Computed values

Within Boltzmann equation in r2SCAN, CdLi$_{2}$P$_{2}$Zn (R3m, no. 160) is found to have an average lattice thermal conductivity at 300 K from the Boltzmann transport equation with r2SCAN of 4.19 W m-1 K-1, a ratio of the largest to the smallest principal lattice thermal conductivity at 300 K calculated with r2SCAN of 1.0, a lowest directional κ$_{L}$ at 300 K (r2SCAN) of 4.18 W m-1 K-1 and a r2SCAN Boltzmann-equation mean phonon linewidth relative to frequency at 300 K of 3.4 %.